Simulation summary

crystal	space group	case	theory	remark	result
RbTlI2Br2	Ama2	-	GW (G₀W₀@r²SCAN)	-	theoretical band gap 4.28 eV
TiGeO2	#194	-	r²SCAN+U	-	density 4.09 g/cc; E_hull (compound itself excluded from the hull) 287 meV atom⁻¹; electronic DOS g(E_F) 0.24 per eV per atom
Sr2TiSiO6	#19	-	r2SCAN meta-GGA	-	density 4.06 g/cc; E_hull (compound itself excluded from the hull) 66 meV atom⁻¹; E_coh 6.29 eV atom⁻¹
PaSc3Ir3PtSb3Te	R3m	(01-12) surface	r2SCAN meta-GGA	may be polar	surface energy 1.21 J/m2
Ba2ThZr4N8	I4/mmm	-	r2SCAN meta-GGA	-	net spin moment 0.00 μB per atom
Mg2Sc3TiS8 (11-23)	#166	-	r2SCAN meta-GGA	may be polar	surface energy 0.84 J/m2
YPdGe	Pnma	-	r2SCAN meta-GGA	-	density 7.62 g/cc; E_hull (compound itself excluded from the hull) 15 meV atom⁻¹; E_coh 5.07 eV atom⁻¹; electronic DOS g(E_F) 0.45 per eV per atom
MgZrTe3	#7	-	r²SCAN+rVV10	-	enthalpy of formation -1.00 eV atom⁻¹